Calculated properties

Stillinger-Weber (force field) run on Zn4HgS3Se2 [Imm2, orthorhombic], biaxially strained by +2.4% in the (100) plane finished: energy relative to the unstrained structure = 9.063 meV per atom, average in-plane stress (tensile positive) = 2.676 GPa
r²SCAN+D3(BJ) run on B3N2P [Fmm2], at 3 GPa finished: optical transition energy (median) = 4.773 eV